{"compound": "Al3Ga5S2Se6", "space_group": "P3m1, trigonal", "system": "-1% biaxial strain in the (0001) plane", "method": "PBE+D3(BJ)", "CBM effective mass [m_0]": 0.63}